DFT results

Within derived from HSE06 and from an estimate of the branch point (r²SCAN), CaZn2As2 (P-3m1) is found to have a shifted CNL position E_CNL − EV of 0.269 eV.

Within derived from HSE06 and from an estimate of the branch point (r²SCAN), Ba2Zn3As2O2 (I4/mmm) is found to have a shifted CNL position E_CNL − EV of 0.572 eV.

Ca4N2S (Pnma) was studied in derived from HSE06 and from an estimate of the branch point (r²SCAN+rVV10), where its shifted CNL position E_CNL − EV equals 1.571 eV.

hexagonal calcium zinc oxysulfide (CaZnOS) (#186) was studied in derived from HSE06 and from an estimate of the branch point (r²SCAN), where its shifted CNL position E_CNL − EV equals 2.281 eV.